Simulation summary

At the vdW-DF2 level, indium oxide [Pnma, No. 62] shows a formation energy of -1.54 eV/atom. As measured, In2O3 (Ia-3) has a formation enthalpy of -927.4 kJ/mol (298 K).

According to r2SCAN+D3(BJ), Mg6TlGaN [F-43m, No. 216] has a formation energy of -0.32 eV/atom.

At the PET-MAD-S 1.6 (machine-learned potential) level, CsAuZnSe2 [Cmme, No. 67] shows a formation energy of -0.89 eV/atom.

According to r2SCAN+D3(BJ)-ATM, RbH2SeI [Pmma, No. 51] has a formation energy of -0.74 eV/atom.

At the PBEsol level, WVGe2Si2 [Cm] shows a formation energy of -0.30 eV/atom.

According to r2SCAN+D4, Rb3ClI2 [P-3m1, No. 164] has a formation energy of -1.99 eV/atom.

At the optB86b-vdW level, Cs3KAg4O4 [P1] (remark: doubtful: it includes the strain energy of another functional's geometry) shows a formation energy of -0.86 eV/atom.

According to RPA@r2SCAN, ZrIrPdAl [F-43m, No. 216] has a formation energy of -0.88 eV/atom.

According to r²SCAN, ZrC2 [P6/mmm, No. 191] has a formation energy of 0.67 eV/atom.

At the optB88-vdW level, ZrPt2S2Se4 [P3m1, No. 156] (remark: doubtful: it includes the strain energy of another functional's geometry) shows a formation energy of -0.78 eV/atom.

According to r2SCAN+D3(BJ)-ATM, baddeleyite-type TaNO (remark: doubtful: it includes the strain energy of another functional's geometry) has a formation energy of -2.21 eV/atom.

According to WC, MnSi2 [P4/mmm] has a formation energy of -0.41 eV/atom.

According to optB88-vdW, HfZr2Al [I4/mmm, No. 139] has a formation energy of -0.26 eV/atom.

According to r²SCAN, NbMo2Al [Ama2, No. 40] has a formation energy of -0.27 eV/atom.

At the HSE06 level, Sr2MgBN3 [P4/mmm, No. 123] shows a formation energy of -0.79 eV/atom.

According to LDA, Sc2N [P63mc] has a formation energy of -1.61 eV/atom.

At the r2SCAN+D4+SOC level, InGa2Al2N5 [R3m] (remark: doubtful: it includes the strain energy of another functional's geometry) shows a formation energy of -0.91 eV/atom.

At the HSE06 level, Ge3Te4 [R-3m, No. 166] (remark: doubtful: it includes the strain energy of another functional's geometry) shows a formation energy of 0.00 eV/atom.

At the HSE06 level, TiNbMoGe [P4mm] shows a formation energy of -0.39 eV/atom.

At the r²SCAN level, Co3NiSi4 [R3, No. 146] shows a formation energy of -0.48 eV/atom.

According to rVV10, ZrMoS3Te [P3m1, No. 156] has a formation energy of -0.91 eV/atom.

According to SevenNet-l3i5 (machine-learned potential), Lu2SnN [R-3m] has a formation energy of -1.30 eV/atom.

At the r²SCAN level, RbCa3ZnPAs2 [Pmm2, No. 25] shows a formation energy of -0.90 eV/atom.

According to optB86b-vdW, BaPtSn3 [I4mm, No. 107] has a formation energy of -0.73 eV/atom.

At the r²SCAN level, BaMg2Bi2 [I4/mmm, No. 139] shows a formation energy of -0.76 eV/atom.

At the optPBE-vdW level, TaNbP2 [Pmm2, No. 25] shows a formation energy of -0.95 eV/atom.

At the SevenNet-0 (machine-learned potential) level, Ba2MgS2Br2 [I4/mmm, No. 139] shows a formation energy of -2.00 eV/atom.

At the LDA level, TaPt3 [P4/mmm, No. 123] shows a formation energy of -0.46 eV/atom.

According to PBEsol, La2CdAl7 [P4mm, No. 99] has a formation energy of -0.34 eV/atom.

According to N12, V4Au2CN [P-3m1] has a formation energy of -0.53 eV/atom.

At the MACE-MPA-0 (machine-learned potential) level, Sr2CuGa [R3m] shows a formation energy of -0.26 eV/atom.

At the AM05 level, Ni2Ag3 [R-3m, No. 166] (remark: doubtful: it includes the strain energy of another functional's geometry) shows a formation energy of 0.24 eV/atom.